Calculated properties

With HSE, we obtain for Ca/Hf co-substituted wurtzite Al$_{0.75}$Sc$_{0.25}$N with cation-site fractions of 8.33% Ca and 8.33% Hf (σ = 0, monodomain, single SQS configuration, Al$_{28}$Sc$_{12}$Hf$_{4}$Ca$_{4}$N$_{48}$) (remark: the same calculation in r2SCAN+rVV10 missed its lab check) a piezoelectric constant d33 of 28.3 pm/V, a piezoelectric constant d31 of -10.4 pm/V, a piezoelectric constant d15 of -2.7 pm/V and a piezoelectric constant d33,f of a clamped film (along c) of 14.04 pm/V. Calculations on polar orthorhombic (Pca21) Hf0.5Zr0.5O2 with uncompensated vacancies on 1.56% of the O sites (stress-free, one quasi-random Hf16Zr16O63 cell, single domain, axis 1 the long one and 3 along the polarization as counted from fluorite) with LDA (remark: not checked against measurements) yield a piezoelectric constant d33 of -3.9 pm/V, a piezoelectric constant d31 of -0.7 pm/V, a piezoelectric constant d32 of -2.2 pm/V, a piezoelectric constant d15 of -1.6 pm/V, a piezoelectric constant d24 of 8.1 pm/V and a piezoelectric constant d33,f of a clamped film (along c) of -4.93 pm/V. With HSE, we obtain for polar orthorhombic (Pca21) Hf$_{0.5}$Zr$_{0.5}$O$_{2}$ with Te on 3.12% of the cation sites (fully relaxed (zero stress), one Zr$_{16}$Hf$_{15}$TeO$_{64}$ SQS realization, single ferroelectric domain, Voigt axes 1 ∥ long lattice vector and 3 ∥ P counted from fluorite) (remark: not checked against measurements) a piezoelectric constant d33 of -1.3 pm/V, a piezoelectric constant d31 of -4.3 pm/V, a piezoelectric constant d32 of -1.7 pm/V, a piezoelectric constant d15 of -3.7 pm/V, a piezoelectric constant d24 of 6.2 pm/V and a piezoelectric constant d33,f of a clamped film (along c) of -2.98 pm/V. Calculations on wurtzite ZnO with Sr on 8.33% of the cation sites (stress-free, one quasi-random Zn44Sr4O48 cell, single domain) with r2SCAN+rVV10 (remark: this method missed its lab check) yield a piezoelectric constant d33 of 16.3 pm/V, a piezoelectric constant d31 of -7.9 pm/V, a piezoelectric constant d15 of -15.4 pm/V and a piezoelectric constant d33,f of a clamped film (along c) of 7.13 pm/V.